Calculated properties

At the r2SCAN+DMFT at 600 K with a fixed double counting, paramagnetic, with an assumed rate for phonons level, tetragonal manganese antimony nitride in No. 115 (double counting: fixed, bands: r2scan, kelvin: 600) shows a DMFT-calculated specific electrical resistance at 600 K of 193 uOhm cm and a Seebeck coefficient S of the paramagnetic phase at T = 600 K from DMFT of -6 μV K⁻¹.
According to Boltzmann equation in PBEsol, rhombohedral ScAl(BO3)2 in No. 148 (temperature: 300, grain: 20) has a PBEsol-BTE ⟨κ_lat⟩ at room temperature of 18.81 W m-1 K-1, a lattice thermal conductivity along the least conductive direction at room temperature (BTE, PBEsol) of 16.91 W m-1 K-1, a PBEsol-BTE phonon thermal conductivity anisotropy factor (maximum/minimum) at room temperature of 1.17, an average fractional linewidth Γ/ω at room temperature from the phonon BTE with PBEsol force constants of 0.90 %, a relative contribution of phonon coherences to the lattice thermal conductivity at room temperature (BTE, PBEsol) of 2.00 % and an orientation-averaged lattice thermal conductivity κ_lat including grain-boundary scattering (d = 20 nm, T = 300 K, PBEsol-BTE) of 7.31 W m-1 K-1.
At the r2SCAN level, V7Si2N10 in P63/mmc (remark: the magnetic order is undecided) shows a largest atomic magnetic moment of 0.19 μ_B, a Js of 0.04 T and a spin polarization ratio at the Fermi energy (absolute value) of 53 %.
At the r2SCAN level, orthorhombic Si20BC18N in No. 25 shows a volume per atom of 10.4 Å^3/atom.